First-principles data

TaVSe<sub>5</sub> in I4mm, tetragonal | optB86b-vdW | magnetization M 0.03 Bohr magnetons per atom
Cu3Au-type Pt<sub>3</sub>Mn, ferromagnetic | PBEsol | magnetization M 1.07 Bohr magnetons per atom [experiment: Pt3Mn (Cu3Au type, Pm-3m): saturation moment per atom 1.03 μB (77 K)]
Ni<sub>3</sub>SeO<sub>6</sub> in R3, rhombohedral, at the lattice parameters of Ni<sub>3</sub>TeO<sub>6</sub> | PBEsol | magnetization M 0.20 Bohr magnetons per atom
V<sub>2</sub>CoP in I-4, tetragonal | PBE | magnetization M 0.00 Bohr magnetons per atom
VSn2Se6 in P-3m1, +2.25% shear strain between [1-100] and [0001] | PBE+D3(BJ) | magnetization M 0.13 Bohr magnetons per atom
MnFe<sub>2</sub>Pd<sub>3</sub> in P2/m, monoclinic | PBEsol | magnetization M 1.79 Bohr magnetons per atom
CuAlCr2Se6 in R3 | PBEsol | magnetization M 0.46 Bohr magnetons per atom
Co<sub>5</sub>Zn<sub>8</sub> in I-43m, cubic | PBE (remark: doubtful) | magnetization M 0.42 Bohr magnetons per atom